Simulation summary

Calculations on orthorhombic Ta<sub>3</sub>Pd [Cmcm, orthorhombic] with GGA-PBEsol yield a crystallographic density D<sub>x</sub> of 16.00 g cm⁻³, a mean nearest-neighbor separation of 2.734 angstrom, a lattice parameter a of 6.166 angstrom, a lattice parameter b of 9.420 angstrom, a c of 4.642 angstrom and a mean distance between the palladium site and the 14 closest atoms of 3.014 angstrom.
With GGA-PBEsol, we obtain for tetragonal Ba<sub>2</sub>CaTcO<sub>6</sub> [I4/m, tetragonal] a crystallographic density D<sub>x</sub> of 5.926 g cm⁻³, a lattice parameter a of 5.863 angstrom, a c of 8.293 angstrom and a mean distance between the technetium site and the 6 closest atoms of 1.905 angstrom.
With HSE, we obtain for cubic Cs<sub>2</sub>InCrCl<sub>6</sub> [Fm-3m, cubic] (remark: not the ground state) a crystallographic density D<sub>x</sub> of 3.414 g cm⁻³, a mean nearest-neighbor separation of 2.726 angstrom, a lattice parameter a of 10.79 angstrom and a mean first-shell distance at the Cl site of 2.368 angstrom.
With GGA-PBEsol, we obtain for NaYIn2Br6 [R3] a crystallographic density D<sub>x</sub> of 4.085 g cm⁻³, a mean nearest-neighbor separation of 2.876 angstrom, a lattice parameter a of 7.782 angstrom, a c of 19.09 angstrom and a mean distance between the bromine site and the 4 closest atoms of 3.059 angstrom.
With r2SCAN+D3(BJ), we obtain for monoclinic ordered CBr<sub>0.5</sub>Cl<sub>0.5</sub> [C2/c, monoclinic] a crystallographic density D<sub>x</sub> of 2.817 g cm⁻³, a mean nearest-neighbor separation of 1.596 angstrom, a lattice parameter a of 10.62 angstrom, a lattice parameter b of 14.57 angstrom, a c of 7.804 angstrom and an angle between the a and c axes of the conventional cell of 125.3 °.
With HSE, we obtain for rhombohedral RbF [R3m, rhombohedral] a crystallographic density D<sub>x</sub> of 3.776 g cm⁻³, a mean nearest-neighbor separation of 2.835 angstrom, a lattice parameter a of 3.926 angstrom, a c of 20.65 angstrom and a mean distance between the fluorine site and the 6 closest atoms of 2.846 angstrom. When RbF (NaCl structure, Fm-3m) is measured, the density is 3.844 g/cm³ (298 K, X-ray density, X-ray diffraction).
Calculations on orthorhombic Cr<sub>5</sub>PtPdNi<sub>3</sub> [Amm2, orthorhombic] with GGA-PBEsol (remark: doubtful) yield a crystallographic density D<sub>x</sub> of 10.25 g cm⁻³, a mean nearest-neighbor separation of 2.472 angstrom, a lattice parameter a of 3.753 angstrom, a lattice parameter b of 3.569 angstrom, a c of 17.84 angstrom and a mean distance between the chromium site and the 12 closest atoms of 2.568 angstrom.
With r²SCAN, we obtain for HfCu4Zn [F-43m] (-1% uniaxial strain along [110]) a crystallographic density D<sub>x</sub> of 10.36 g cm⁻³, a mean nearest-neighbor separation of 2.538 angstrom, a smallest first-neighbour distance of hafnium of 2.822 angstrom, a distance from hafnium to the furthest atom in its first coordination sphere of 2.966 angstrom and an average transverse strain of 0.286 %.
With r²SCAN, we obtain for tetragonal YRuIn<sub>5</sub> [P4/mmm, tetragonal] a crystallographic density D<sub>x</sub> of 7.908 g cm⁻³, a mean nearest-neighbor separation of 2.886 angstrom, a lattice parameter a of 4.620 angstrom, a c of 7.516 angstrom and a mean distance between the ruthenium site and the 8 closest atoms of 2.742 angstrom.
With r²SCAN, we obtain for AlTaO4 [P1] a crystallographic density D<sub>x</sub> of 7.373 g cm⁻³, a mean nearest-neighbor separation of 1.882 angstrom, a lattice parameter a of 6.650 angstrom, a lattice parameter b of 6.725 angstrom, a c of 7.021 angstrom and a mean distance between the aluminum site and the 6 closest atoms of 1.943 angstrom. In the lab, AlTaO4 (alumotantite, Pbcn) shows a density of 7.47 g/cm³.
With GGA-PBEsol, we obtain for Hf3Cr2In3 [Immm] (spins alternating (001) planes) a crystallographic density D<sub>x</sub> of 10.96 g cm⁻³ and a mean nearest-neighbor separation of 2.802 angstrom.
With r²SCAN, we obtain for orthorhombic Ag<sub>2</sub>In<sub>2</sub>GaSn<sub>3</sub> [C222, orthorhombic] (-1% biaxial strain in the (100) plane) a crystallographic density D<sub>x</sub> of 7.801 g cm⁻³.